Calculated properties

At the r2SCAN+rVV10 level, the ligand transfer F* + SiBr(CH3)3 → Br* + SiF(CH3)3, which hands Br to a top Si atom (originally bonded to 3 O and 1 F) on α-cristobalite SiO2(101) with 4.9 F atoms per nm² (1.63 nm² supercell) shows an interatomic Br-Si distance in the activated complex (bond made by the reaction) of 2.67 Å, an interatomic Si-F distance in the activated complex (bond made by the reaction) of 2.01 Å, a silicon-bromine distance in the transition-state geometry, for the bond that breaks of 2.85 Å, a fluorine-silicon distance in the transition-state geometry, for the bond that breaks of 1.68 Å and a lower bound on the magnitude of the transition-state imaginary frequency of 100 cm⁻¹.